Calculated properties

* monoclinic zirconium(IV) oxide (P21/c, No. 14), F_{O}–Si_{Zr}, charge +1, on the O site with 3 Zr at 2.05 to 2.16 Å, atom: Si with 5 O at 1.71 to 1.83 Å, part of the defect: HSE06 ΔSCF on r²SCAN geometries (remark: such values missed their lab check; the frozen core may make Si's shifts 10 to 20% too large) core-level Si 2p binding-energy shift (relative to Si on Zr's site at charge 0) 0.40 eV
* cubic Laves phase NaAu2, relaxed using the r2SCAN functional: LAK + Boltzmann transport with a constant relaxation time (remark: the same calculation in r2SCAN missed its lab check on Hall coefficients for a constant mean free path) ordinary weak-field Hall coefficient at 295 K (negative if electron-like) -0.571 ×10⁻¹⁰ m³/C